Relaxed structures from a DFT study of atomic N adsorbed on Ru(0001) precovered with 1.3 hfac per nm²

They can include metastable forms and reference structures, such as a clean host or a free molecule. Learned potentials proposed many of the starting structures, and made any amorphous part.

A slab (C10F12H2NO4Ru100), relaxed in rev-vdW-DF2 with the first 50 atoms held:
129
Lattice="13.5531 0 0 -6.7765 11.7373 0 0 0 25" pbc="T T F"
Ru 0 1.565 6
Ru 2.711 1.565 6
Ru 5.421 1.565 6
Ru 8.132 1.565 6
Ru 10.842 1.565 6
Ru -1.355 3.912 6
Ru 1.355 3.912 6
Ru 4.066 3.912 6
Ru 6.777 3.912 6
Ru 9.487 3.912 6
Ru -2.711 6.26 6
Ru 0 6.26 6
Ru 2.711 6.26 6
Ru 5.421 6.26 6
Ru 8.132 6.26 6
Ru -4.066 8.607 6
Ru -1.355 8.607 6
Ru 1.355 8.607 6
Ru 4.066 8.607 6
Ru 6.776 8.607 6
Ru -5.421 10.955 6
Ru -2.711 10.955 6
Ru 0 10.955 6
Ru 2.711 10.955 6
Ru 5.421 10.955 6
Ru 1.355 0.782 8.138
Ru 4.066 0.782 8.138
Ru 6.777 0.782 8.138
Ru 9.487 0.782 8.138
Ru 12.198 0.782 8.138
Ru 0 3.13 8.138
Ru 2.711 3.13 8.138
Ru 5.421 3.13 8.138
Ru 8.132 3.13 8.138
Ru 10.843 3.13 8.138
Ru -1.355 5.477 8.138
Ru 1.355 5.477 8.138
Ru 4.066 5.477 8.138
Ru 6.777 5.477 8.138
Ru 9.487 5.477 8.138
Ru -2.711 7.825 8.138
Ru 0 7.825 8.138
Ru 2.711 7.825 8.138
Ru 5.421 7.825 8.138
Ru 8.132 7.825 8.138
Ru -4.066 10.172 8.138
Ru -1.355 10.172 8.138
Ru 1.355 10.172 8.138
Ru 4.066 10.172 8.138
Ru 6.777 10.172 8.138
Ru 5.413 1.561 10.24
Ru 10.842 1.546 10.28
Ru 0.003 1.556 10.272
Ru 2.706 1.566 10.264
Ru 8.135 1.575 10.268
Ru -1.343 3.91 10.278
Ru 1.366 3.916 10.282
Ru 4.067 3.909 10.273
Ru 6.778 3.909 10.265
Ru 9.478 3.917 10.281
Ru -2.695 6.265 10.264
Ru 0 6.26 10.27
Ru 2.708 6.262 10.306
Ru 5.425 6.264 10.298
Ru 8.124 6.259 10.276
Ru -4.068 8.604 10.27
Ru -1.346 8.617 10.254
Ru 1.362 8.595 10.297
Ru 4.073 8.607 10.252
Ru 6.769 8.606 10.295
Ru 5.423 10.948 10.283
Ru -5.414 10.953 10.271
Ru -2.717 10.952 10.261
Ru 0.006 10.959 10.267
Ru 2.72 10.954 10.304
Ru 1.357 0.774 12.334
Ru 4.031 0.763 12.313
Ru 12.215 0.769 12.344
Ru 0.015 3.063 12.323
Ru 2.707 3.11 12.334
Ru 10.893 3.094 12.305
Ru 4.035 5.414 12.333
Ru 9.566 5.503 12.329
Ru 8.116 7.842 12.338
Ru -4.063 10.174 12.332
Ru -1.359 10.206 12.32
Ru 1.294 10.183 12.328
Ru 6.847 10.207 12.332
Ru 6.74 0.753 12.381
Ru 9.493 0.804 12.376
Ru 5.367 3.106 12.386
Ru 8.193 3.163 12.438
Ru -1.358 5.391 12.449
Ru 1.345 5.448 12.376
Ru 6.815 5.46 12.358
Ru 2.666 7.798 12.396
Ru 5.515 7.774 12.406
Ru -2.716 7.886 12.379
Ru 0.024 7.891 12.44
Ru 4.079 10.268 12.404
N 4.098 8.616 13.37
O 8.663 1.851 14.079
O 7.257 4.28 14.085
O 0.022 5.601 14.061
O -2.778 5.665 14.084
C 7.434 1.254 14.336
C 6.122 3.519 14.333
C -2.663 7.032 14.33
C 6.226 2.069 14.432
C -0.047 6.955 14.373
C -1.336 7.629 14.454
H 5.4 1.587 14.96
F 4.758 5.405 14.96
F 8.594 7.226 15.017
H -1.311 8.575 15.001
F 1.779 11.048 15.153
F 2.181 6.86 15.258
C 7.562 0.193 15.425
C 5.206 4.174 15.366
C -3.669 7.497 15.382
C 0.917 7.275 15.515
F 4.11 3.423 15.623
F -3.587 8.831 15.605
F -0.366 11.226 15.585
F 0.959 8.595 15.786
F 5.855 4.372 16.531
F 7.855 0.76 16.618
F 0.517 6.637 16.644
F -3.462 6.871 16.559

A slab (C10F12H2NO4Ru100), relaxed in rev-vdW-DF2 with the first 50 atoms held:
129
Lattice="13.5531 0 0 -6.7765 11.7373 0 0 0 25" pbc="T T F"
Ru 0 1.565 6
Ru 2.711 1.565 6
Ru 5.421 1.565 6
Ru 8.132 1.565 6
Ru 10.842 1.565 6
Ru -1.355 3.912 6
Ru 1.355 3.912 6
Ru 4.066 3.912 6
Ru 6.777 3.912 6
Ru 9.487 3.912 6
Ru -2.711 6.26 6
Ru 0 6.26 6
Ru 2.711 6.26 6
Ru 5.421 6.26 6
Ru 8.132 6.26 6
Ru -4.066 8.607 6
Ru -1.355 8.607 6
Ru 1.355 8.607 6
Ru 4.066 8.607 6
Ru 6.776 8.607 6
Ru -5.421 10.955 6
Ru -2.711 10.955 6
Ru 0 10.955 6
Ru 2.711 10.955 6
Ru 5.421 10.955 6
Ru 1.355 0.782 8.138
Ru 4.066 0.782 8.138
Ru 6.777 0.782 8.138
Ru 9.487 0.782 8.138
Ru 12.198 0.782 8.138
Ru 0 3.13 8.138
Ru 2.711 3.13 8.138
Ru 5.421 3.13 8.138
Ru 8.132 3.13 8.138
Ru 10.843 3.13 8.138
Ru -1.355 5.477 8.138
Ru 1.355 5.477 8.138
Ru 4.066 5.477 8.138
Ru 6.777 5.477 8.138
Ru 9.487 5.477 8.138
Ru -2.711 7.825 8.138
Ru 0 7.825 8.138
Ru 2.711 7.825 8.138
Ru 5.421 7.825 8.138
Ru 8.132 7.825 8.138
Ru -4.066 10.172 8.138
Ru -1.355 10.172 8.138
Ru 1.355 10.172 8.138
Ru 4.066 10.172 8.138
Ru 6.777 10.172 8.138
Ru 10.838 1.573 10.227
Ru 5.427 6.252 10.244
Ru -1.351 8.604 10.245
Ru -0.014 1.57 10.288
Ru 2.712 1.558 10.289
Ru 5.409 1.569 10.281
Ru 8.14 1.567 10.295
Ru -1.367 3.91 10.291
Ru 1.354 3.92 10.273
Ru 4.062 3.912 10.268
Ru 6.766 3.912 10.268
Ru 9.491 3.902 10.298
Ru 0.002 6.245 10.275
Ru -2.715 6.261 10.266
Ru 2.715 6.264 10.266
Ru 8.129 6.268 10.271
Ru -4.064 8.615 10.271
Ru 1.36 8.61 10.269
Ru 4.059 8.592 10.261
Ru 6.779 8.604 10.28
Ru -5.419 10.962 10.29
Ru -2.72 10.953 10.268
Ru -0.008 10.964 10.27
Ru 2.713 10.964 10.296
Ru 5.404 10.966 10.293
Ru 1.286 0.826 12.333
Ru 6.795 0.805 12.336
Ru 2.705 3.103 12.331
Ru 5.423 3.126 12.332
Ru 0.059 3.188 12.329
Ru 8.055 3.17 12.332
Ru -1.361 5.471 12.338
Ru 6.813 5.468 12.318
Ru 9.487 5.453 12.333
Ru -0.017 7.828 12.3
Ru 4.031 10.082 12.344
Ru 1.315 10.206 12.324
Ru 6.737 10.213 12.329
Ru 4.032 0.782 12.371
Ru 9.407 0.753 12.408
Ru 12.243 0.756 12.4
Ru 10.838 3.217 12.413
Ru 4.109 5.429 12.386
Ru 1.341 5.492 12.37
Ru -2.666 7.786 12.386
Ru 5.465 7.804 12.381
Ru 8.137 7.85 12.36
Ru -1.307 10.157 12.394
Ru 2.644 7.878 12.471
Ru -4.137 10.215 12.459
N 10.825 1.574 13.396
O 2.17 6.488 14.074
O -4.605 8.862 14.075
O 3.578 8.931 14.105
O -3.204 11.309 14.081
C 3.401 5.891 14.337
C 4.715 8.159 14.344
C -3.373 8.267 14.334
C -2.071 10.543 14.342
C 4.601 6.709 14.443
C -2.175 9.093 14.441
F 2.394 3.821 15.044
H 5.43 6.227 14.963
H -1.348 8.618 14.973
F 6.137 10.006 14.97
F 5.968 0.719 15.074
F 9.156 6.221 15.079
C 3.287 4.794 15.394
C -3.484 7.182 15.405
C 5.614 8.808 15.396
C -1.184 11.188 15.407
F 4.473 4.184 15.621
F -2.302 6.558 15.616
F -0.053 10.476 15.62
F 6.653 8.019 15.733
F 4.917 9.082 16.519
F 2.855 5.304 16.57
F -3.885 7.71 16.583
F -1.842 11.277 16.584

A slab (C10F12H2NO4Ru100), relaxed in rev-vdW-DF2 with the first 50 atoms held:
129
Lattice="13.5531 0 0 -6.7765 11.7373 0 0 0 25" pbc="T T F"
Ru 0 1.565 6
Ru 2.711 1.565 6
Ru 5.421 1.565 6
Ru 8.132 1.565 6
Ru 10.842 1.565 6
Ru -1.355 3.912 6
Ru 1.355 3.912 6
Ru 4.066 3.912 6
Ru 6.777 3.912 6
Ru 9.487 3.912 6
Ru -2.711 6.26 6
Ru 0 6.26 6
Ru 2.711 6.26 6
Ru 5.421 6.26 6
Ru 8.132 6.26 6
Ru -4.066 8.607 6
Ru -1.355 8.607 6
Ru 1.355 8.607 6
Ru 4.066 8.607 6
Ru 6.776 8.607 6
Ru -5.421 10.955 6
Ru -2.711 10.955 6
Ru 0 10.955 6
Ru 2.711 10.955 6
Ru 5.421 10.955 6
Ru 1.355 0.782 8.138
Ru 4.066 0.782 8.138
Ru 6.777 0.782 8.138
Ru 9.487 0.782 8.138
Ru 12.198 0.782 8.138
Ru 0 3.13 8.138
Ru 2.711 3.13 8.138
Ru 5.421 3.13 8.138
Ru 8.132 3.13 8.138
Ru 10.843 3.13 8.138
Ru -1.355 5.477 8.138
Ru 1.355 5.477 8.138
Ru 4.066 5.477 8.138
Ru 6.777 5.477 8.138
Ru 9.487 5.477 8.138
Ru -2.711 7.825 8.138
Ru 0 7.825 8.138
Ru 2.711 7.825 8.138
Ru 5.421 7.825 8.138
Ru 8.132 7.825 8.138
Ru -4.066 10.172 8.138
Ru -1.355 10.172 8.138
Ru 1.355 10.172 8.138
Ru 4.066 10.172 8.138
Ru 6.777 10.172 8.138
Ru 10.845 1.576 10.235
Ru -2.707 6.242 10.25
Ru 5.428 6.255 10.244
Ru -1.351 8.627 10.242
Ru -0.005 1.563 10.293
Ru 2.701 1.554 10.289
Ru 5.416 1.566 10.278
Ru 8.132 1.563 10.293
Ru -1.366 3.9 10.294
Ru 1.356 3.924 10.275
Ru 4.059 3.91 10.263
Ru 6.771 3.908 10.266
Ru 9.494 3.91 10.296
Ru 0.001 6.255 10.287
Ru 2.712 6.264 10.268
Ru 8.142 6.262 10.263
Ru -4.081 8.618 10.254
Ru 1.359 8.604 10.279
Ru 4.057 8.59 10.265
Ru 6.766 8.625 10.278
Ru -5.411 10.954 10.3
Ru -2.714 10.952 10.277
Ru 0.004 10.966 10.269
Ru 2.72 10.963 10.296
Ru 5.416 10.964 10.299
Ru 1.317 0.804 12.347
Ru 4.05 0.822 12.336
Ru 6.799 0.808 12.336
Ru 2.701 3.107 12.327
Ru 5.436 3.133 12.329
Ru 0.065 3.178 12.333
Ru 8.055 3.158 12.329
Ru 6.77 5.431 12.305
Ru -1.346 5.458 12.34
Ru -2.694 7.798 12.29
Ru -0.04 7.839 12.314
Ru 8.124 7.762 12.334
Ru 4.039 10.082 12.347
Ru 1.331 10.213 12.319
Ru 6.771 10.195 12.344
Ru 12.257 0.748 12.404
Ru 9.413 0.755 12.404
Ru 10.837 3.219 12.412
Ru 4.11 5.425 12.387
Ru 1.33 5.499 12.376
Ru 9.473 5.525 12.395
Ru 5.462 7.805 12.383
Ru -1.356 10.179 12.364
Ru 2.645 7.879 12.471
Ru -4.065 10.172 12.491
N 10.836 1.578 13.388
O 2.17 6.495 14.071
O 9.031 6.893 14.072
O 3.576 8.939 14.11
C 3.401 5.896 14.335
C -3.411 7.756 14.283
O -1.714 10.294 14.336
C 4.6 6.717 14.445
C 4.71 8.166 14.351
C -3.889 9.159 14.487
C -3.047 10.317 14.509
F 3.867 0.922 14.936
F 2.391 3.829 15.047
H 5.43 6.235 14.967
H -4.845 9.252 15.014
F 6.068 10.041 15.028
F -2.21 5.87 15.152
C 3.282 4.804 15.399
C -2.54 7.174 15.398
C 5.597 8.811 15.415
C -3.462 11.483 15.401
F -4.798 11.672 15.474
F 4.468 4.195 15.631
F -1.387 7.851 15.567
F 6.679 8.052 15.705
F 2.845 5.319 16.568
F -3.2 7.188 16.584
F 4.912 9.01 16.559
F -3.001 11.318 16.654

A slab (C10F12H2NO4Ru100), relaxed in rev-vdW-DF2 with the first 50 atoms held:
129
Lattice="13.5531 0 0 -6.7765 11.7373 0 0 0 25" pbc="T T F"
Ru 0 1.565 6
Ru 2.711 1.565 6
Ru 5.421 1.565 6
Ru 8.132 1.565 6
Ru 10.842 1.565 6
Ru -1.355 3.912 6
Ru 1.355 3.912 6
Ru 4.066 3.912 6
Ru 6.777 3.912 6
Ru 9.487 3.912 6
Ru -2.711 6.26 6
Ru 0 6.26 6
Ru 2.711 6.26 6
Ru 5.421 6.26 6
Ru 8.132 6.26 6
Ru -4.066 8.607 6
Ru -1.355 8.607 6
Ru 1.355 8.607 6
Ru 4.066 8.607 6
Ru 6.776 8.607 6
Ru -5.421 10.955 6
Ru -2.711 10.955 6
Ru 0 10.955 6
Ru 2.711 10.955 6
Ru 5.421 10.955 6
Ru 1.355 0.782 8.138
Ru 4.066 0.782 8.138
Ru 6.777 0.782 8.138
Ru 9.487 0.782 8.138
Ru 12.198 0.782 8.138
Ru 0 3.13 8.138
Ru 2.711 3.13 8.138
Ru 5.421 3.13 8.138
Ru 8.132 3.13 8.138
Ru 10.843 3.13 8.138
Ru -1.355 5.477 8.138
Ru 1.355 5.477 8.138
Ru 4.066 5.477 8.138
Ru 6.777 5.477 8.138
Ru 9.487 5.477 8.138
Ru -2.711 7.825 8.138
Ru 0 7.825 8.138
Ru 2.711 7.825 8.138
Ru 5.421 7.825 8.138
Ru 8.132 7.825 8.138
Ru -4.066 10.172 8.138
Ru -1.355 10.172 8.138
Ru 1.355 10.172 8.138
Ru 4.066 10.172 8.138
Ru 6.777 10.172 8.138
Ru 10.842 1.571 10.235
Ru 4.084 8.606 10.237
Ru -0.004 1.561 10.295
Ru 2.711 1.564 10.286
Ru 5.419 1.566 10.282
Ru 8.134 1.563 10.297
Ru -1.361 3.899 10.294
Ru 1.367 3.905 10.268
Ru 4.062 3.927 10.28
Ru 6.765 3.908 10.28
Ru 9.49 3.908 10.291
Ru -2.707 6.241 10.253
Ru 2.71 6.245 10.251
Ru -0.002 6.263 10.274
Ru 5.41 6.265 10.277
Ru 8.134 6.258 10.27
Ru -4.077 8.617 10.255
Ru -1.344 8.623 10.263
Ru 1.347 8.619 10.253
Ru 6.781 8.625 10.277
Ru -5.41 10.952 10.29
Ru -2.709 10.954 10.281
Ru 0.006 10.966 10.276
Ru 2.718 10.961 10.298
Ru 5.425 10.967 10.295
Ru 1.333 0.798 12.346
Ru 4.052 0.82 12.339
Ru 6.802 0.81 12.344
Ru 2.697 3.128 12.329
Ru 5.424 3.107 12.332
Ru 8.062 3.148 12.329
Ru 0.064 3.156 12.331
Ru -1.375 5.436 12.336
Ru 6.769 5.432 12.322
Ru -2.703 7.798 12.284
Ru 8.151 7.774 12.324
Ru 2.703 7.858 12.289
Ru 4.071 10.116 12.326
Ru 1.378 10.195 12.335
Ru 6.769 10.202 12.338
Ru 9.417 0.74 12.407
Ru 12.271 0.742 12.415
Ru 10.835 3.206 12.406
Ru 1.283 5.483 12.355
Ru 9.47 5.519 12.39
Ru 0.045 7.771 12.367
Ru 5.419 7.833 12.362
Ru -1.354 10.178 12.361
Ru 4.06 5.479 12.495
Ru -4.06 10.167 12.496
N 10.84 1.57 13.389
O 1.003 6.734 14.066
O 9.037 6.889 14.066
C 2.302 7.267 14.281
O 5.349 7.46 14.335
C -3.402 7.743 14.287
O -1.696 10.267 14.336
C 3.275 6.154 14.5
C 4.697 6.3 14.517
C -3.875 9.146 14.5
C -3.027 10.299 14.517
F 3.892 0.908 14.936
F 6.788 5.227 14.909
H 2.872 5.28 15.025
H -4.835 9.238 15.024
F -2.072 5.893 15.053
F 1.272 9.281 15.073
C 5.505 5.351 15.397
C -2.534 7.144 15.394
C 2.217 8.335 15.373
C -3.431 11.468 15.41
F 4.987 4.106 15.484
F -4.765 11.657 15.498
F 3.385 8.983 15.559
F -1.464 7.899 15.684
F -3.249 6.981 16.535
F 5.62 5.838 16.646
F 1.855 7.794 16.561
F -2.954 11.306 16.657
